Simulation summary

FeCo$_{4}$ in #12 / DFT-r2SCAN / magnetic moment 2.10 μB per atom; vs experiment: Fe0.2Co0.8 (alloy): saturation moment per atom = 1.95 μB
WMnRuAl in #216 / DFT-r2SCAN / magnetic moment 0.00 μB per atom